DFT results

Hf3Zr2Ge3 (P63/mcm), As substituting for Ge, 1 in 12 | rev-vdW-DF2 | mean density of states in a window of roughly ±0.4 eV centred on EF: 0.525 states/eV per atom
La3YPo4 (Pm-3m) | PET-MAD-S 1.6 (machine-learned potential) (remark: doubtful: the cell and its end members may not have kept one structure) | enthalpy of mixing ΔH_mix from the Fm-3m end members LaPo and YPo: 8.801 meV atom⁻¹
strontium orthogermanate (Sr2GeO4) (Ama2), point defect Y_Sr (15-fold site), 1 in every 8 substituted | r²SCAN | net spin magnetisation per cell: 1 μ_B | largest local spin magnetic moment μ_spin: 0.193 μ_B
Sr2BiF2 (I4/mmm), (101) face, d_slab = 7.8 Å | HSE06 | calculated electronic band gap: 0.00 eV
Pd7Cu2 (P-31m), point defect v_Pd× (next to 6 Cu and 6 Pd), 27-atom supercell | PBEsol | mean density of states in a window of roughly ±0.4 eV centred on EF: 1.265 states/eV per atom
rutile titania (P42/mnm), (001) face, d_slab = 7.4 Å | rigid-ion Morse (force field) | γ_surf: 2.25 J m-2; vs observed: TiO2 (rutile, P42/mnm): mean surface energy = 2.2 J/m² (calorimetry)
anti-CdCl2-type diyttrium carbide, (10-11) face, d_slab = 15.2 Å | r²SCAN | calculated electronic band gap: 0.00 eV; vs observed: bulk Y2C (R-3m): band gap = 0 eV (metallic, no gap)
L12 NbRu3, point defect Sc_Ru, 1 in every 24 substituted | r²SCAN (remark: doubtful) | energy of substitution: 0.22 eV